Calculated properties

Crystal, System, Functional, Remark, Result
diamond (carbon), "Si–H defect pair (Si_C–H_i), net spin 1 μB at charge 0 and 0 μB at charge -1, in a metastable form at charge 0", DD-r2SCAN, "the pair isn't bound at some charges; such barriers missed their lab check, and real ones can be far lower", Marcus capture barrier (electron capture at charge 0) 1.85 eV
m-phase Hf0.5Zr0.5O2 (P21/c) containing germanium at 3.12% and cerium at 3.12% of all cations, "stress-free, one quasi-random Hf15Zr15GeCeO64 cell", DFT (r2SCAN), not checked against measurements, mean optical permittivity 4.74